Relaxed structures from a DFT study of the reaction O-H* + O-V(NMe2)3* → (O)2V(NMe2)2* + HNMe2 (later ligand exchange; following O-H* + V(NMe2)4 → O-V(NMe2)3* + HNMe2; the grafted V is bonded to one O of the surface) on amorphous SiO2 with 4.1 OH per nm²

They can include metastable forms and reference structures, such as a clean host or a free molecule. Learned potentials proposed many of the starting structures, and made any amorphous part.

A slab (C4H22N2O60Si29V, net moment 1 μB), relaxed in r2SCAN+rVV10 with the first 34 atoms held:
118
Lattice="12.0481 0 0 -0.1842 12.0409 0 0 0 27.5" pbc="T T F"
H 6.495 8.504 6
H 1.397 2.37 6.221
H 5.891 4.253 6.189
H 11.44 11.547 6.236
O 0.269 11.59 6.618
O 0.771 2.226 6.933
O 8.161 3.645 7.092
H 10.634 4.226 7.212
Si 6.606 3.958 7.436
Si 6.571 8.685 7.449
Si 0.771 0.764 7.654
O 7.192 10.182 7.744
H 2.94 4.14 7.884
Si 9.444 3.98 8.027
O 5.941 2.668 8.148
O 7.549 7.546 8.092
O 5.076 8.57 8.086
O 2.237 0.405 8.21
O 6.488 5.182 8.481
O 9.145 0.083 8.704
O 11.695 0.874 8.784
O 9.067 5.368 8.81
O 3.884 10.753 8.875
O 9.703 2.679 8.951
Si 7.654 6.183 8.968
Si 7.948 10.878 9
Si 3.326 0.06 9.346
Si 10.2 1.178 9.301
Si 4.285 9.267 9.312
O 8.806 9.659 9.647
O 2.968 8.441 9.835
O 6.863 11.426 10.101
O 5.329 9.28 10.562
O 2.308 11.819 10.685
Si 3.009 4.283 9.317
O 3.002 5.879 9.427
O 4.469 1.166 9.66
Si 5.357 2.52 9.671
O 4.38 3.754 9.986
O 1.808 3.53 10.107
O 7.327 6.434 10.529
Si 2.843 7.006 10.542
O 10.303 1.086 10.902
O 6.484 2.635 10.851
O 1.378 6.758 11.198
Si 9.192 9.514 11.232
O 11.712 3.255 11.478
O 4.134 6.998 11.54
Si 1.281 3.266 11.617
O 10.639 10.067 11.626
O 8.99 3.192 11.735
O 9.013 7.993 11.703
Si 7.063 11.482 11.711
Si 10.41 2.387 11.87
Si 7.677 7.111 11.947
Si 4.953 8.372 11.896
Si 7.575 2.444 12.037
O 7.876 0.866 12.097
O 8.149 10.375 12.11
Si 2.006 0.24 12.153
O 1.919 1.88 12.215
O 0.346 11.73 12.416
O 6.399 7.974 12.485
O 1.697 4.54 12.562
Si 1.132 6.077 12.653
O 5.805 11.261 12.705
O 3.937 9.195 12.838
Si 11.398 10.596 12.958
O 8.033 6.076 13.118
O 11.668 6.048 13.237
O 2.749 11.557 13.282
O 10.644 1.901 13.367
O 0.073 9.273 13.546
O 7.164 2.796 13.59
O 1.907 7.137 13.62
Si 3.317 10.18 13.962
O 10.479 11.359 14.082
Si 1.08 8.319 14.405
Si 5.894 11.239 14.355
Si 10.344 0.865 14.569
H 7.232 4.453 14.647
H 2.11 3.444 14.687
Si 8.227 6.344 14.724
O 8.737 0.912 14.846
H 8.01 10.749 14.804
O 6.166 0.714 14.875
Si 7.365 1.789 14.906
Si 11.349 6.13 14.864
O 2.23 9.377 14.872
O 7.143 10.33 14.876
O 4.537 10.598 14.929
H 2.917 1.916 15.107
O 9.795 6.487 15.069
H 7.401 8.499 15.072
O 7.389 7.563 15.325
O 7.614 4.978 15.369
O 0.159 7.442 15.426
C 2.572 2.882 15.498
O 11.745 4.722 15.518
O 11.17 1.429 15.812
H 3.456 3.44 15.833
O 7.244 2.594 16.285
V 11.922 3.067 16.35
H 7.462 3.542 16.291
N 1.641 2.702 16.596
H 2.516 0.951 17.357
H 9.44 2.494 17.596
C 2.206 1.949 17.695
N 11.309 3.344 18.039
H 3.096 2.453 18.092
C 9.914 3.113 18.357
H 9.361 4.058 18.435
H 1.476 1.828 18.493
H 0.996 4.279 18.749
C -0.041 4.121 19.041
H 11.534 5.103 19.169
H 9.825 2.593 19.319
H 11.984 3.61 20.012

A slab (C4H22N2O60Si29V, net moment 1 μB), relaxed in r2SCAN+rVV10 with the first 34 atoms held:
118
Lattice="12.0481 0 0 -0.1842 12.0409 0 0 0 27.5" pbc="T T F"
H 6.495 8.504 6
H 1.397 2.37 6.221
H 5.891 4.253 6.189
H 11.44 11.547 6.236
O 0.269 11.59 6.618
O 0.771 2.226 6.933
O 8.161 3.645 7.092
H 10.634 4.226 7.212
Si 6.606 3.958 7.436
Si 6.571 8.685 7.449
Si 0.771 0.764 7.654
O 7.192 10.182 7.744
H 2.94 4.14 7.884
Si 9.444 3.98 8.027
O 5.941 2.668 8.148
O 7.549 7.546 8.092
O 5.076 8.57 8.086
O 2.237 0.405 8.21
O 6.488 5.182 8.481
O 9.145 0.083 8.704
O 11.695 0.874 8.784
O 9.067 5.368 8.81
O 3.884 10.753 8.875
O 9.703 2.679 8.951
Si 7.654 6.183 8.968
Si 7.948 10.878 9
Si 3.326 0.06 9.346
Si 10.2 1.178 9.301
Si 4.285 9.267 9.312
O 8.806 9.659 9.647
O 2.968 8.441 9.835
O 6.863 11.426 10.101
O 5.329 9.28 10.562
O 2.308 11.819 10.685
Si 3.029 4.297 9.316
O 3.054 5.895 9.418
O 4.466 1.164 9.656
Si 5.359 2.513 9.663
O 4.387 3.748 9.99
O 1.815 3.586 10.118
O 7.322 6.414 10.537
Si 2.856 7.006 10.54
O 6.51 2.609 10.805
O 10.337 1.107 10.9
O 1.393 6.732 11.188
Si 9.164 9.496 11.245
O 11.717 3.308 11.464
Si 1.284 3.3 11.621
O 4.123 7.019 11.566
O 9.002 3.217 11.697
O 8.987 7.971 11.714
O 10.601 10.064 11.67
Si 7.072 11.508 11.709
Si 10.422 2.424 11.848
Si 4.951 8.39 11.905
Si 7.595 2.448 11.995
Si 7.652 7.081 11.966
Si 1.987 0.256 12.139
O 7.946 0.872 12.058
O 8.107 10.353 12.116
O 1.904 1.895 12.184
O 0.326 11.749 12.407
O 6.391 7.978 12.492
O 1.707 4.548 12.603
Si 1.159 6.095 12.665
O 5.812 11.358 12.715
O 3.965 9.244 12.851
Si 11.368 10.637 12.979
O 7.947 6.057 13.176
O 11.7 6.068 13.252
O 2.732 11.591 13.277
O 10.664 1.962 13.353
O 7.123 2.811 13.501
O 1.922 7.194 13.599
O 0.069 9.332 13.59
Si 3.334 10.235 13.962
O 10.449 11.432 14.088
Si 1.109 8.375 14.402
Si 5.902 11.317 14.366
Si 10.332 0.95 14.569
H 2.802 3.018 14.568
Si 8.271 6.47 14.728
H 8.007 10.622 14.69
Si 11.237 6.34 14.811
O 9.787 7.051 14.777
O 6.193 0.776 14.92
O 8.741 1.077 14.875
H 1.679 1.678 14.896
Si 7.336 1.917 14.868
O 2.26 9.419 14.877
O 7.104 10.338 14.871
O 4.535 10.687 14.934
H 7.11 8.405 15.082
C 2.3 2.445 15.355
O 0.218 7.476 15.438
O 7.202 7.481 15.36
O 11.147 4.931 15.602
O 8.29 5.13 15.664
O 11.216 1.516 15.782
H 9.213 4.892 15.858
H 3.073 1.952 15.958
H 7.407 3.777 16.044
H 2.734 4.992 16.129
O 7.156 2.838 16.165
N 1.488 3.304 16.195
V 11.725 3.259 16.292
C 2.253 4.337 16.867
H 9.355 3.323 17.439
H 3.045 3.898 17.486
H 1.606 4.95 17.495
N 11.369 3.277 18.071
C 9.949 3.331 18.359
H 9.634 2.453 18.934
H 1.194 2.946 18.934
H 9.685 4.235 18.921
C 0.146 3.001 19.221
H 11.911 2.044 19.678
H 0.026 3.783 19.981

A slab (C4H22N2O60Si29V, net moment 1 μB), relaxed in r2SCAN+rVV10 with the first 34 atoms held:
118
Lattice="12.0481 0 0 -0.1842 12.0409 0 0 0 27.5" pbc="T T F"
H 6.495 8.504 6
H 1.397 2.37 6.221
H 5.891 4.253 6.189
H 11.44 11.547 6.236
O 0.269 11.59 6.618
O 0.771 2.226 6.933
O 8.161 3.645 7.092
H 10.634 4.226 7.212
Si 6.606 3.958 7.436
Si 6.571 8.685 7.449
Si 0.771 0.764 7.654
O 7.192 10.182 7.744
H 2.94 4.14 7.884
Si 9.444 3.98 8.027
O 5.941 2.668 8.148
O 7.549 7.546 8.092
O 5.076 8.57 8.086
O 2.237 0.405 8.21
O 6.488 5.182 8.481
O 9.145 0.083 8.704
O 11.695 0.874 8.784
O 9.067 5.368 8.81
O 3.884 10.753 8.875
O 9.703 2.679 8.951
Si 7.654 6.183 8.968
Si 7.948 10.878 9
Si 3.326 0.06 9.346
Si 10.2 1.178 9.301
Si 4.285 9.267 9.312
O 8.806 9.659 9.647
O 2.968 8.441 9.835
O 6.863 11.426 10.101
O 5.329 9.28 10.562
O 2.308 11.819 10.685
Si 3.017 4.299 9.333
O 3.002 5.894 9.475
O 4.47 1.166 9.662
Si 5.367 2.516 9.669
O 4.39 3.752 9.987
O 1.814 3.593 10.162
O 7.329 6.407 10.541
Si 2.842 7.025 10.586
O 6.537 2.617 10.804
O 10.359 1.092 10.9
Si 9.194 9.464 11.212
O 1.405 6.796 11.308
O 10.688 9.984 11.47
O 11.739 3.277 11.555
O 4.129 7.037 11.588
Si 1.306 3.321 11.679
O 9.001 7.953 11.716
Si 7.116 11.499 11.702
O 9.06 3.183 11.761
Si 10.465 2.36 11.913
Si 4.966 8.403 11.913
O 7.984 0.865 12.037
Si 7.627 2.439 11.996
Si 7.659 7.068 11.973
Si 2.013 0.292 12.136
O 8.18 10.36 12.101
O 1.959 1.923 12.224
O 0.331 11.802 12.363
O 6.414 7.997 12.48
O 1.694 4.58 12.656
O 5.869 11.358 12.725
Si 1.176 6.127 12.779
Si 11.438 10.569 12.771
O 3.99 9.273 12.86
O 7.932 6.046 13.192
O 0.278 9.336 13.313
O 2.763 11.636 13.269
O 10.732 1.81 13.4
O 11.719 6.152 13.395
O 7.161 2.779 13.506
O 1.972 7.184 13.742
O 10.362 11.199 13.837
Si 3.385 10.296 13.957
Si 1.182 8.479 14.361
Si 5.963 11.329 14.375
Si 10.317 0.666 14.46
H 8.027 10.454 14.455
Si 8.209 6.525 14.74
O 9.692 7.243 14.732
O 7.155 10.321 14.848
O 8.788 0.983 14.853
Si 7.421 1.897 14.87
Si 11.193 6.642 14.88
O 2.292 9.528 14.886
O 4.584 10.725 14.937
O 6.26 0.775 14.958
H 7.042 8.474 15.003
O 7.092 7.546 15.284
O 0.128 7.849 15.416
H -0.003 0.291 15.831
O 11.217 0.771 15.804
O 8.293 5.295 15.786
O 11.182 5.428 15.941
H 7.578 3.792 16.013
O 7.347 2.846 16.149
H 10.772 2.812 16.976
V 9.705 5.362 17.03
H 8.327 8.042 17.197
H 9.377 1.949 17.638
H 9.864 8.854 17.568
C 10.137 2.708 17.855
C 9.135 8.114 17.923
N 9.763 6.824 18.132
N 9.522 3.974 18.189
H 10.763 2.349 18.682
H 11.568 7.554 18.943
H 8.716 8.483 18.868
H 7.815 3.254 19.169
C 10.759 6.854 19.188
C 8.661 3.928 19.349
H 11.197 5.866 19.334
H 8.273 4.921 19.575
H 10.307 7.177 20.134
H 9.213 3.555 20.223
